* RhCoZnGa (F-43m), mercury substitutional on gallium (Hg_Ga), 1-in-8 replacement: HSE06 (remark: doubtful) substitution energy 2.67 eV
* monoclinic lithium barium orthophosphate, nitrogen substitutional on oxygen (N_O) (site 2 of 4), 1-in-24 replacement: HSE06 substitution energy 5.41 eV
* YTaN2 (P63/mmc): PET-MAD-S 1.6 (machine-learned potential) formation energy -1.67 eV per atom
* silver orthoarsenate (P-43n), tantalum substitutional on arsenic (Ta_As), with 12.5% tantalum: r2SCAN lattice constant a 6.151 Å, mean distance from the doped site to its 4 nearest neighbours 1.864 Å, change in volume per atom 0.588 %
* tetragonal MnRh2Sb(100), 8.2 Å thick film: BLYP (remark: doubtful: it includes the strain energy of another functional's geometry) surface energy 0.79 J/m²
* Au4Cu5 (I4/mmm), platinum substitutional on copper (Pt_Cu) (next to 6 Au and 6 Cu), 1-in-15 replacement: PBEsol density of states within about 0.4 eV of the Fermi level 0.290 states/eV per atom
* NpPd2Ge2(100) (I4/mmm), 4.1 Å thick film: HISS theoretical band gap 0.00 eV
* CrMo2Co5 (Cmmm): SCAN+rVV10 (remark: doubtful: it includes the strain energy of another functional's geometry) formation energy 0.14 eV per atom
* Rb2CuAuCl2Br4(100) (I4/mmm), 3.7 Å thick film: r2SCAN ionization energy 5.28 eV
* pyrite-type platinum dinitride, bismuth substitutional on platinum (Bi_Pt), 1-in-8 replacement: r2SCAN (remark: doubtful: the moment doesn't fit the electron count, so bands are partly filled on this k-mesh) theoretical widest gap near the Fermi level 0.669 eV, theoretical gap between filled and empty levels 0.000 eV
* Ta2FeB2 (P4/mbm), gallium substitutional on boron (Ga_B), 1-in-12 replacement: r2SCAN substitution energy 2.76 eV
* Ba2HgSb2 (Cmc21), (100) surface, 4.9 Å film: r2SCAN surface energy 0.53 J/m²